Calculated properties

| Crystal | Symmetry | Case | Method | Result |
|---|---|---|---|---|
| BeHg₃S₂Se₂ | #42 | (001)-plane biaxial strain: +1% | GGA-PBEsol | E_strain 0.872 meV/atom; mean in-plane normal stress in the tension-positive convention 0.591 GPa |
| ordered Cs₀.₅Rb₀.₅Te | #26 | (001)-plane biaxial strain: -2% | GGA-PBEsol | E_strain 2.518 meV/atom; mean in-plane normal stress in the tension-positive convention -0.530 GPa |
| Hf3Pt2SSe9 | P3m1 | +1% uniaxial strain along [1-100] | r2SCAN+rVV10 | E_strain 0.928 meV/atom; axial stress under uniaxial loading (tensile positive) 1.274 GPa |
| double perovskite NaLa₂TaO₆ | - | under +0.75% shear between [010] and [100] | BEEF-vdW | E_strain 0.134 meV/atom; shear stress 0.378 GPa |
| Zr3Sc3Ru2Pd4 | I4/mmm | -1.6% biaxial strain in the (110) plane | SevenNet-l3i5 (machine-learned potential) | E_strain 2.044 meV/atom; mean in-plane normal stress in the tension-positive convention -1.107 GPa |
| Cd4Zn3S5Te2 | R3m | -1% biaxial strain in the (0001) plane | Stillinger-Weber (force field) | E_strain 2.481 meV/atom; mean in-plane normal stress in the tension-positive convention -1.634 GPa |
| hexagonal La2O3 | P-3m1 | -1.5% uniaxial strain along [11-20] | MS1 | E_strain 0.790 meV/atom; axial stress under uniaxial loading (tensile positive) -1.031 GPa |
| CrMo₃Ru₂ | #166 | (112̄0) plane strained biaxially by +2.4%, remaining dimensions unchanged | HISS | E_strain 32.07 meV/atom; mean in-plane normal stress in the tension-positive convention 14.18 GPa |